Calculated properties

Formula & System & Method & Remark & ΔE$_{removal}$ at the most favorable site found, with any ligands drawn from the surface [eV] \\
\hline
clean Cu(111) surface after uptake of 1.5 Br atoms/nm² & removal of one surface atom as CuBr(g), periodic surface cell, 0.66 nm² in area & r2SCAN+rVV10 & not checked against measurements; an upper bound & 4.84 \\
bare TiN(100) following fluorine adsorption, 11.2 × 10¹⁴ cm⁻² F added & removal of one surface atom as TiF(g), periodic surface cell, 0.71 nm² in area & rev-vdW-DF2//r2SCAN+rVV10 & not checked against measurements; an upper bound; the slab may be too thin & 7.75 \\
initially bare Al(110), after adsorbing 8.9 Cl per nm² & removal of one surface atom as AlCl2(g), 0.90 nm² cell & r2SCAN+rVV10 & not checked against measurements; a rebuilt layer, which a real surface needn't reach; an upper bound & 3.02 \\
Cl/Si$_{0.5}$Ge$_{0.5}$(100)-(2×1) (one Cl per dimer atom) + 13.1 O(ads) per nm² & removal of one surface atom as GeCl(g), periodic surface cell, 1.23 nm² in area & r2SCAN+rVV10 & not checked against measurements; a rebuilt layer, which a real surface needn't reach; an upper bound; one random arrangement of the alloy & 5.03 \\
initially bare monoclinic ZrO2(-111), after adsorbing 5.3 HF per nm² & removal of one surface atom as ZrF4(g), 1.33 nm² cell & r2SCAN+rVV10 & not checked against measurements; a rebuilt layer, which a real surface needn't reach; an upper bound & 6.81 \\
H-terminated Si(111) (one H per top Si atom) with 5.2 H per nm² replaced by I & removal of one surface atom as SiI2(g), periodic surface cell, 1.15 nm² in area & RPBE//r2SCAN+rVV10 & not checked against measurements; an upper bound & 3.92 \\
4H-SiC(0001), with one H on each top Si atom, after adsorbing 6.1 O per nm² & removal of one surface atom as Si(g), periodic surface cell, 0.98 nm² in area & rev-vdW-DF2//r2SCAN+rVV10 & not checked against measurements; a rebuilt layer, which a real surface needn't reach; an upper bound; on the hexagonally stacked one of this polytype's two terraces; this coverage is unstable against its neighbours, or a lower structure was missed & 10.98 \\
initially bare Au(100), after adsorbing 3.0 Br per nm² & removal of one surface atom as AuBr(g), 1.34 nm² cell & rev-vdW-DF2//r2SCAN+rVV10 & not checked against measurements; an upper bound & 3.34 \\
initially bare diamond(100), with symmetric dimers (2×1), after adsorbing 11.9 H per nm² & removal of one surface atom as CH2(g), 1.01 nm² cell & HSE06//r2SCAN+rVV10 & not checked against measurements; an upper bound; r2SCAN+rVV10's magnetism here may be an artefact & 10.28 \\
hydroxylated monoclinic HfO2(-111), with 2.3 terminal OH and 2.3 bridging OH per nm², after adsorbing 3.1 HF per nm² & removal of one surface atom as HfF4(g), 1.31 nm² cell & HSE06//r2SCAN+rVV10 & not checked against measurements; an upper bound & 6.73 \\
monolayer MoS2, after adsorbing 11.5 F per nm² & removal of one surface atom as SF4(g), 1.40 nm² cell & r2SCAN+rVV10 & not checked against measurements; a rebuilt layer, which a real surface needn't reach; an upper bound; its electronic state is in doubt & 9.56 \\
AlN(0001) (0.75 ML NH$_{2}$ and 0.25 ML NH$_{3}$ filling the Al top sites) + 8.0 HF adsorbed per nm² & removal of one surface atom as AlF3(g), periodic surface cell, 1.00 nm² in area & HSE06//r2SCAN+rVV10 & not checked against measurements; an upper bound; the polar slab has an unscreened field & 6.52 \\